Simulation summary

| Compound | System | Functional | Remark | Electromechanical coupling kt² [%] |
|---|---|---|---|---|
| wurtzite GaN with Ca on 16.7% of the cation sites and Ta on 8.33% of the cation sites | stress-free, one quasi-random Ga36Ca8Ta4N48 cell | r2SCAN+rVV10 | not checked against measurements | 3.9 |